Calculated properties

Q: What does HSE06@PBE give for AlClO in Pmmn (-1% uniaxial strain along [100])?
A: The theoretical direct gap Eg,dir is 7.427 eV.